Calculated properties

ωB97M-V//ωB97X-D3(BJ) gives the dissociative ionization channel Ga(allyl)(g) + e⁻ → Ga⁺(g) + allyl(g) + 2 e⁻ (remark: not checked against measurements) a reaction threshold energy from thermochemistry at 0 K of 8.16 eV.